{"formula": "Ga2O3 in the amorphous phase", "case": "O atom (of a hydroxyl; neighbours Ga at 1.95 Å (which has 5 O), Ga at 1.96 Å (5 O); H at 0.975 Å; 0.98 Å from the defect) at interstitial H (charge +1; as a hydroxyl; nearest metals Ga at 2.3 Å, Ga at 2.4 Å, Ga at 2.5 Å, Ga at 2.7 Å and Ga at 3.1 Å), smeared by 1 eV, energy axis anchored to the peak position measured for ZnO", "xc": "r2SCAN with half a core hole", "remark": "such values missed their lab check; a learned potential made the glass", "leading-edge position of the O K-edge XAS at σ_abs = 0.25 Mb [eV]": 534.42, "normalized first moment of the O K-edge XAS spectrum over 528–548 eV [eV]": 540.61, "O K-edge XAS peak position (1st of 3 peaks) [eV]": 536.0, "absorption peak position E_peak at the O K edge (peak 2 of 3) [eV]": 540.1, "O K-edge absorption peak energy (3rd of 3 peaks) [eV]": 543.4}
{"formula": "a-InGaZnO4 obtained at a quenching rate of 270 K ps⁻¹", "case": "O atom (neighbours Zn at 1.84 Å (which has 3 O), Zn at 1.94 Å (5 O), In at 2.03 Å (6 O)), pristine, quenched model 3, 1 eV broadening, energies calibrated against the measured ZnO peak", "xc": "r2SCAN with half a core hole", "remark": "such values missed their lab check; a learned potential made the glass", "leading-edge position of the O K-edge XAS at σ_abs = 0.25 Mb [eV]": 531.38, "normalized first moment of the O K-edge XAS spectrum over 528–548 eV [eV]": 538.92, "O K-edge XAS peak position (1st of 3 peaks) [eV]": 533.7, "absorption peak position E_peak at the O K edge (peak 2 of 3) [eV]": 537.3, "O K-edge absorption peak energy (3rd of 3 peaks) [eV]": 541.1}
{"formula": "amorphous In-Ga-Zn oxide (In:Ga:Zn = 1:3:2)", "case": "O atom (neighbours Ga at 1.87 Å (which has 4 O), Ga at 1.91 Å (4 O), Zn at 2.04 Å (4 O)), defect-free, quenched sample 2, 1 eV broadening, energy scale calibrated to ZnO's measured peak", "xc": "LAK with a full core hole on r2SCAN geometries", "remark": "such values missed their lab check; a learned potential made the glass", "leading-edge position of the O K-edge XAS at σ_abs = 0.25 Mb [eV]": 532.58, "normalized first moment of the O K-edge XAS spectrum over 528–548 eV [eV]": 538.33, "O K-edge XAS peak position (1st of 3 peaks) [eV]": 534.8, "absorption peak position E_peak at the O K edge (peak 2 of 3) [eV]": 538.0, "O K-edge absorption peak energy (3rd of 3 peaks) [eV]": 543.6}
{"formula": "a-In–Ga–Zn–O with cation ratio In:Ga:Zn = 5:1:6", "case": "O atom (neighbours Ga at 1.86 Å (which has 4 O), Zn at 1.99 Å (4 O), Zn at 2.00 Å (5 O), In at 2.42 Å (6 O); 2.08 Å from the defect) at an O vacancy (charge +2; the missing O was bonded to 2 In and 2 Zn; nearest metals Zn at 2.3 Å, In at 2.4 Å, Zn at 2.5 Å, In at 2.6 Å and Zn at 3.0 Å), smeared by 1 eV, energy axis anchored to the peak position measured for ZnO", "xc": "r2SCAN with half a core hole", "remark": "such values missed their lab check; a learned potential made the glass", "leading-edge position of the O K-edge XAS at σ_abs = 0.25 Mb [eV]": 532.08, "normalized first moment of the O K-edge XAS spectrum over 528–548 eV [eV]": 539.11, "O K-edge XAS peak position (1st of 3 peaks) [eV]": 535.3, "absorption peak position E_peak at the O K edge (peak 2 of 3) [eV]": 537.7, "O K-edge absorption peak energy (3rd of 3 peaks) [eV]": 543.7}